With HSE06 hybrid DFT, we obtain for the (Lu<sub>Hf</sub> + Nb<sub>Hf</sub>) complex in monoclinic HfO<sub>2</sub> (P2<sub>1</sub>/c, no. 14) (lowest-energy structure taken separately for each charge) (remark: the supercell may bias an open shell's anisotropy; not checked against measurements) a slope of the formation energy with tensile biaxial strain in the (001) plane (charge +1, Fermi level at the valence band top) of -22 meV/% and a slope of the formation energy with tensile strain under uniaxial stress along [100] (charge +1, Fermi level at the valence band top) of 1 meV/%. With HSE06 hybrid DFT, we obtain for the (C<sub>Al</sub> + Zn<sub>Al</sub>) complex in corundum (Al<sub>2</sub>O<sub>3</sub>) (lowest-energy structure taken separately for each charge) (remark: the supercell may bias an open shell's anisotropy; not checked against measurements) a slope of the formation energy with tensile biaxial strain in the (001) plane (charge +1, Fermi level at the valence band top) of 2 meV/%, a slope of the formation energy with tensile strain under uniaxial stress along [100] (charge +1, Fermi level at the valence band top, minimum over orientations) of -13 meV/% and a slope of the formation energy with tensile strain under uniaxial stress along [100] (charge +1, Fermi level at the valence band top, maximum over orientations) of 13 meV/%. Calculations on the (Sn<sub>Si</sub> + O<sub>i</sub>) complex in quartz (O<sub>2</sub>Si) (P3<sub>2</sub>21, no. 154) (lowest-energy structure taken separately for each charge) with HSE06 hybrid DFT (remark: the supercell may bias an open shell's anisotropy; not checked against measurements) yield a slope of the formation energy with tensile biaxial strain in the (001) plane (charge +1, Fermi level at the valence band top) of -84 meV/%, a slope of the formation energy with tensile strain under uniaxial stress along [100] (charge +1, Fermi level at the valence band top, minimum over orientations) of -83 meV/% and a slope of the formation energy with tensile strain under uniaxial stress along [100] (charge +1, Fermi level at the valence band top, maximum over orientations) of 35 meV/%. With r2SCAN meta-GGA, we obtain for the (N<sub>O</sub> + Y<sub>Hf</sub>) complex in hafnon (HfO<sub>4</sub>Si) (lowest-energy structure taken separately for each charge) (remark: the supercell may bias an open shell's anisotropy; not checked against measurements) a slope of the formation energy with tensile biaxial strain in the (001) plane (charge 0) of -224 meV/%, a slope of the formation energy with tensile strain under uniaxial stress along [100] (charge 0, minimum over orientations) of -135 meV/% and a slope of the formation energy with tensile strain under uniaxial stress along [100] (charge 0, maximum over orientations) of -77 meV/%. With r2SCAN meta-GGA, we obtain for the (F<sub>O</sub> + N<sub>O</sub>) complex in rhombohedral perovskite AlLaO<sub>3</sub> (lowest-energy structure taken separately for each charge) (remark: rough, as the host's stress is far from linear; the supercell may bias an open shell's anisotropy; not checked against measurements) a slope of the formation energy with tensile biaxial strain in the (001) plane (charge +1, Fermi level at the valence band top) of -71 meV/%, a slope of the formation energy with tensile strain under uniaxial stress along [100] (charge +1, Fermi level at the valence band top, minimum over orientations) of -48 meV/% and a slope of the formation energy with tensile strain under uniaxial stress along [100] (charge +1, Fermi level at the valence band top, maximum over orientations) of 9 meV/%. With DD-r2SCAN, we obtain for the (W<sub>Hf</sub> + Y<sub>Hf</sub>) complex in ordered Hf<sub>0.5</sub>Zr<sub>0.5</sub>O<sub>2</sub> (Pc, no. 7) (chemically ordered alloy, most stable configuration at every charge state) (remark: the supercell may bias an open shell's anisotropy; not checked against measurements) a slope of the formation energy with tensile biaxial strain in the (001) plane (charge 0) of -39 meV/% and a slope of the formation energy with tensile strain under uniaxial stress along [100] (charge 0) of -8 meV/%.